ThHf2O6 (C2/c) by HSE => computed band gap 6.21 eV